Crystal & Symmetry & System & Functional & Remark & Result \\
\hline
MgAl2O4 spinel & Fd-3m & Ag on Mg's site & r2SCAN meta-GGA & - & d_min(Ag–O), q = +2 2.03 Å; Ag dopant offset from the lattice site at q = +2 0.01 Å; d_min(Ag–O), q = -1 2.13 Å; Ag dopant offset from the lattice site at q = -1 0.00 Å \\
rhombohedral TiBaO3 & - & Ba-site Ag & r2SCAN meta-GGA & - & d_min(Ag–O), q = +1 2.03 Å; Ag dopant offset from the lattice site at q = +1 1.29 Å; d_min(Ag–O), q = 0 2.12 Å; Ag dopant offset from the lattice site at q = 0 0.57 Å \\
rhombohedral NbLiO3 & #161 & Ag interstitial & r2SCAN meta-GGA & this charge state isn't settled & d_min(Ag–O), q = 0 2.17 Å \\